LiTh2Ir4Si3 in P-4m2, no. 115
functional: DFT-r2SCAN
theoretical bandgap energy: 0.0 eV

Ba2Ag6Zn3 in P-62m, no. 189
functional: DFT-r2SCAN
free-carrier plasma frequency: 3.98 eV
root-mean-square Fermi velocity: 6.07 ×10⁵ m/s
λ × ρ0: 20.4 ×10⁻¹⁶ Ω m²
minimum plasma frequency: 3.96 eV
maximum plasma frequency: 4.02 eV
product of resistivity and electron mean free path along the most favourable axis: 20.0 ×10⁻¹⁶ Ω m²